Calculated properties

At the PBE0-D3(BJ) level, the gas-phase reaction MoF6 + NH3 → MoF5(NH2) + HF shows a magnitude of the transition state's imaginary frequency of 192 cm-1, a N-H distance in the transition state (breaking bond) of 1.492 Å, a Mo-F distance in the transition state (breaking bond) of 2.449 Å, a F-H distance in the transition state (forming bond) of 1.004 Å and a Mo-N distance in the transition state (forming bond) of 2.055 Å.
At the HISS level, substitutional F at the O site in low-density amorphous InGaZnO₄ (ρ = 5.53 g/cm³) (threefold O site in the pristine host with Zn at 1.96 Å and In at 2.05 and 2.07 Å, E_F = E_C, ½F₂ and ½O₂ as references) (remark: a learned potential made the glass; not checked against measurements; one site in one model) shows a formation energy (charge +1) of -0.64 eV.
At the transition-state theory with Eckart tunneling on PBE0-D3(BJ)//ωB97X-D3(BJ) level, the gas-phase ligand exchange SiH2Cl2 + Al(N(CH3)2)3 → SiHCl2N(CH3)2 + AlH(N(CH3)2)2 (remark: not checked against measurements; a lower saddle may exist; overstated, as the saddle lies below the reactants) shows a log10 of the rate constant in cm³ molecule⁻¹ s⁻¹ (100 °C, high-pressure limit) of -14.2, a log10 of the rate constant in cm³ molecule⁻¹ s⁻¹ (200 °C, high-pressure limit) of -14.6, a log10 of the rate constant in cm³ molecule⁻¹ s⁻¹ (300 °C, high-pressure limit) of -14.8 and a log10 of the rate constant in cm³ molecule⁻¹ s⁻¹ (400 °C, high-pressure limit) of -15.0.
At the PBEsol at r²SCAN's lattice level, substitutional Mg on the Si site (Mg_Si) in 4H-SiC (4H polytype, charge -2, C3v symmetry, local vibrational mode: the highest of 4, mostly of atoms other than the defect's Mg, 2-fold degenerate) (remark: may lie within the host's longitudinal optical band) shows a harmonic wavenumber of 952 cm-1.
According to one-shot HSE06 on r²SCAN+rVV10 orbitals and geometries, a free-standing (101) film of 5 cation layers cut from tetragonal (P42/nmc) ZrO2 (indexed on a 3.6 × 3.6 × 5.2 Å cell, with 4 × (O replaced by 2 F) on each face per 45 Å² cell) (remark: this method missed its lab check; it may have no barrier to the lower form; only metastable; the k-mesh can miss a band edge) has an ionisation energy (from the bulk band edge, mean of both faces) of 8.91 eV.
At the r²SCAN+rVV10 level, wurtzite GaN with Sr on 16.7% of the cation sites and Ge on 16.7% of the cation sites (stress-free, one quasi-random Ga32Sr8Ge8N48 cell) shows a volume per cation site of 25.11 Å³, a c/a ratio of 1.619 and a mean internal parameter u of 0.3793.
At the optB88-vdW//r²SCAN+rVV10 level, the reaction O-H* + HfCp(NMe2)3 → O-Hf(C5H5)(NMe2)2* + HNMe2 (HfCp(NMe2)3 = (cyclopentadienyl)tris(dimethylamido)hafnium) at a full inhibitor layer of trimethoxy(propyl)silane (bound by Si(nPr)(OMe)3 + H* → SiC5H13O2* + CH4O; 2.5 per nm²) on amorphous HfO2 with 6.7 OH per nm² (1.19 nm² cell) (remark: not checked against measurements; from a constrained structure, not a true saddle; one patch of a glass that a learned potential made) shows a transition-state energy (relative to the separated reactants) of 3.26 eV, an activation barrier (from the adsorbed state) of 4.18 eV and a shift of the transition-state energy by the inhibitor (inhibited less uninhibited surface, each at its best site) of 4.99 eV.
According to B2GP-PLYP-D3(BJ)//ωB97X-D3(BJ), the gas-phase dissociative ionization e⁻ + IrCp(C2H4)2 → Ir(C2H4)2 + Cp⁺ + 2 e⁻ (remark: not checked against measurements) has a thermochemical threshold energy at 0 K of 12.21 eV.
According to r2SCAN, Cl in place of Sc at the Σ11 (113)[1-10] symmetric tilt boundary of an L1_2 Al₃Sc bicrystal (solute coverage of one atom per 1.11 nm²) (remark: not checked against measurements) has a segregation energy from a substitutional site in bulk Al3Sc (negative if bound) (most stable site) of -1.71 eV.
According to ωB97M-V//ωB97X-D3(BJ), the gas-phase dissociation Al(EtCp)Me2⁺ → AlMe2 + EtCp⁺ (remark: not checked against measurements; a ground state's spin is unsure) has a dissociation energy at 0 K of 3.82 eV.
At the scalar-relativistic MP2 level, an isolated Cu⁰–Os⁰ atom pair (lowest electronic state found, head-on collision, vs. center-of-mass energy) (remark: not checked against measurements; lacks spin-orbit coupling, which matters here; less sure, as one determinant describes the pair poorly) shows a distance of closest approach (at 3 eV) of 1.759 Å and a distance of closest approach (at 10 eV) of 1.566 Å.
According to transition-state theory on optB88-vdW//r²SCAN+rVV10, the reaction [C4H9O3P]H* + MoO2Cl2 → [C4H9O3P]MoO2Cl* + HCl at a full inhibitor layer of butylphosphonic acid (bound by BuPO3H2 + OH* → PC4H10O3* + H2O; 0.7 per nm²) on methylated a-SiO₂ slab modeling SiOCH, bearing 2.8 Si-CH₃ groups and 1.4 OH groups per nm² (1.45 nm² slab cell, gas phase at 10 Pa) (remark: not checked against measurements; from a constrained structure, not a true saddle; one patch of a glass that a learned potential made; the constraint may raise the top; the slab may have a lower form; with estimated vibrations) has a Arrhenius activation energy of the reaction from the adsorbed state (400 °C) of 0.52 eV, a log10 of the rate constant of the reaction from the adsorbed state in s⁻¹ (400 °C) of 9.3 and a log10 of the reaction probability per collision (400 °C) of -1.8.
At the CCSD(T)//PBE0-D3(BJ) level, the gas-phase reaction Cu(NMe2) → CuH + MeN=CH2 (remark: not checked against measurements) shows a reaction enthalpy at 298 K of 69.4 kJ/mol.
According to r²SCAN ΔSCF on r²SCAN+rVV10 geometries, a surface Ni atom (bonded to 5 Si, and to Mg of the adsorbate; 0.1 Å below the adsorbate-free surface's top heavy atom) beside intact adsorbed MgCp2 on bare (010) surface of NiSi (space group Pnma, b < a and b < c) (adsorbed at a surface density of 0.89 × 10¹⁴ per cm²) (remark: its lab check passed, but had no case like this; the thin slab distorts; the surface is metastable, as it has a lower form; partly dissociated, with a bond stretched by over 18%; at best metastable, as a reacted form is lower) has a core-level Ni 2p3/2 binding-energy shift (relative to the substrate's own line) of -0.57 eV, an initial-state part of the Ni 2p3/2 shift (relative to the substrate's own line) of -0.59 eV and a final-state (screening) part of the Ni 2p3/2 shift (relative to the substrate's own line) of 0.02 eV.
At the PBE0-D3(BJ)//ωB97X-D3(BJ) level, the gas-phase dissociative electron attachment e⁻ + Mg(NEt2)(OH) → Mg(NEt2)⁻ + OH (remark: not checked against measurements) shows a thermochemical threshold energy at 0 K of 3.47 eV.
At the r²SCAN+rVV10 level, Co-doped antipolar orthorhombic Pbca HfO₂ with 6.25% Co on the cation sites and 3.12% charge-compensating O vacancies on the O sites (0 GPa, Hf₃₀Co₂O₆₂ quasirandom supercell, single configuration) shows a mean Bader charge of Co of 1.36 e, a mean Bader charge of Hf of 2.72 e and a mean Bader charge of O of -1.36 e.
At the binary-encounter-Bethe (BEB) theory on Hartree-Fock orbitals with an ωB97M-V threshold level, gaseous Zr(NMe2)2(OH) (name: bis(dimethylamido)(hydroxo)zirconium) (remark: not checked against measurements; Hartree-Fock's electronic state may differ from DFT's) shows a total electron-impact ionization cross section at 8 eV of 0.715 Å², a total electron-impact ionization cross section at 10 eV of 1.43 Å², a total electron-impact ionization cross section at 12 eV of 2.39 Å², a total electron-impact ionization cross section at 15 eV of 4.32 Å², a total electron-impact ionization cross section at 20 eV of 8.74 Å² and a total electron-impact ionization cross section at 30 eV of 15.3 Å².
At the rev-vdW-DF2//PBE0-D3(BJ) level, the gas-phase reaction CH3CH2CH2CH2CH3 → CH3CH2CH2 + C2H5 shows a reaction enthalpy at 298 K of 356.4 kJ/mol.
At the r²SCAN-D4//ωB97X-D3(BJ) level, cleavage of the OsOCl₂–O bond in gas-phase OsO₂Cl₂ (remark: not checked against measurements) shows a bond dissociation energy at 0 K of 5.15 eV.
At the PBEsol level, a 3-atom Ti cluster on bare TiN(100) (lowest form found, unreacted with the surface) (remark: the same calculation in r2SCAN+rVV10 missed its lab check; its magnetic state differs between methods) shows a binding energy per atom against isolated adatoms (positive if bound) of 1.04 eV, an energy to detach one atom as an isolated adatom of 1.51 eV, an energy per atom relative to the bulk metal of 1.34 eV and a binding energy per atom against free atoms (positive if bound) of 4.48 eV.
At the optB88-vdW//rev-vdW-DF2 level, SiH2SiH2 adsorbed on Si-terminated ZrSi2(021) (axes c < a < b) (remark: the same calculation in rev-vdW-DF2 missed its lab check) shows a formation energy (against SiH4(g) and H2(g)) of -1.82 eV.
According to HSE06 ΔSCF on r²SCAN+rVV10 geometries, a Si atom (in ClSi; bonded to Cl, and to 3 Si of the surface) of reacted SiCl2 (split into ClSi (on Si) and Cl (on Si)) on p(2×2) asymmetric-dimer reconstruction of clean Si(100) (adsorbed at a surface density of 0.85 × 10¹⁴ per cm²) (remark: its lab check passed, but had no case like this; other products may be lower) has a core-level Si 2p3/2 binding energy (from the vacuum level of the adsorbate-free surface, calibrated to one measured line) of 105.70 eV and a core-level Si 2p3/2 binding-energy shift (relative to the substrate's own line) of 1.40 eV.
According to r²SCAN on r²SCAN+rVV10 geometries, Ta-doped 2H-MoS₂ (P63/mmc, 12.5% of Mo sites substituted, 2.3×10²¹ cm⁻³) (ordered uncharged dopants in a bulk layered crystal, r2SCAN+rVV10-optimized lattice of the undoped material, spin-orbit effects ignored) (remark: not checked against measurements; the band is ill-defined at some k-points) has a band velocity relative to the undoped band's (corrected for the array's band folding, at the Fermi surface) of 1.04, a spectral weight kept by the unfolded band (at the Fermi surface) of 80 %, a share of the band on Ta (at the Fermi surface) of 3.5 % and a share of the band on the replaced atom before doping (at the Fermi surface) of 7.7 %.
At the harmonic transition-state theory on r²SCAN+rVV10//rev-vdW-DF2 level, the reaction NiCp(NO)* → Ni(Cp)* + NO* on Al/Ni-terminated NiAl(110) (remark: the same calculation in rev-vdW-DF2 missed its lab check on barriers) shows a log10 of the forward rate constant in s⁻¹ (200 °C) of 6.7, a log10 of the forward rate constant in s⁻¹ (300 °C) of 7.8, a log10 of the forward rate constant in s⁻¹ (400 °C) of 8.6, a log10 of the backward rate constant in s⁻¹ (300 °C, per site at unit coverages) of 7.5 and a log10 of the reaction probability per collision from the gas (300 °C) of 0.0.
At the PBEsol level, monoclinic Hf₀.₂₅Zr₀.₇₅O₂ (P21/c) alloyed with Ce at 6.25% of the metal sites (0 GPa, Zr₂₃Hf₇Ce₂O₆₄ quasirandom supercell, single configuration) (remark: not checked against measurements) shows an energy relative to the polar Pca21 phase of -41.1 meV per formula unit.
According to ωB97M-V//ωB97X-D3(BJ), the gas-phase dissociation AlMe(OtBu) → AlMe + OtBu (remark: not checked against measurements) has a bond dissociation energy at 0 K of 3.28 eV.
According to r²SCAN+rVV10//rev-vdW-DF2, the reaction step from Al(CH₃)₃Cl* and RuCl₃* to Al(CH₃)₂Cl* and Ru(CH₃)Cl₃* on the Ru(0001) facet (remark: the same calculation in rev-vdW-DF2 missed its lab check; a bond is so stretched that an adsorbate may be little more than its pieces; the barrier may be far too high, as the path may not begin at the reactant's lowest pose; the path may not begin at the reactant's pose; only an estimate, as no saddle converged) has an activation barrier from the separately adsorbed reactants of 1.60 eV.
At the binary-encounter-Bethe (BEB) theory on Hartree-Fock orbitals with an ωB97M-V threshold level, gaseous Ru(allyl)Br (name: (allyl)bromoruthenium) (remark: not checked against measurements; Hartree-Fock's electronic state may differ from DFT's) shows a total electron-impact ionization cross section at 10 eV of 0.268 Å², a total electron-impact ionization cross section at 12 eV of 1.32 Å², a total electron-impact ionization cross section at 15 eV of 3.45 Å², a total electron-impact ionization cross section at 20 eV of 6.95 Å², a total electron-impact ionization cross section at 30 eV of 11.7 Å² and a total electron-impact ionization cross section at 50 eV of 15.5 Å².
At the r2SCAN level, Al2O3 (R-3c) (corundum-type structure, in shear on (01-12) along [01-1-1], other stresses relaxed) shows a shear modulus (at small strain) of 193 GPa.
According to r2SCAN, an O atom (bonded to 2 Ga and 1 Zn; 3.00 Å from the defect) at an O vacancy (charge 0; the missing O was bonded to 1 In, 2 Ga and 1 Zn; nearest metals Ga at 1.7 Å, Ga at 1.7 Å, Zn at 1.8 Å, In at 2.7 Å and Ga at 3.2 Å) in amorphous mixed oxide of indium, gallium and zinc in the atomic proportions 1:3:6 (remark: not checked against measurements; a learned potential made the glass; with the core hole its sign may differ) has an initial-state O 1s binding-energy shift (relative to its element's mean in the defect-free film) of 0.00 eV and an initial-state O 1s binding-energy shift (relative to the same atom without the defect) of -0.10 eV.
According to HSE06 on r²SCAN geometries, an Be atom inserted into amorphous Si₃N₄ (E_F = E_g/2 above the VBM) (remark: not checked against measurements; a learned potential made the glass; no lower charge was tried; the guest binds to a flaw of the glass in some cells) has a most stable charge state of 2 e.
At the scalar-relativistic r²SCAN level, an isolated Pd⁰–Re⁰ atom pair (most stable electronic state found, E = 0 for the dissociated atoms) (remark: not checked against measurements; lacks spin-orbit coupling, which matters here) shows an interaction energy (1.1 Å apart) of 148.0 eV, an interaction energy (1.2 Å apart) of 90.73 eV, an interaction energy (1.3 Å apart) of 55.42 eV, an interaction energy (1.4 Å apart) of 33.66 eV, an interaction energy (1.5 Å apart) of 20.33 eV and an interaction energy (1.6 Å apart) of 11.93 eV.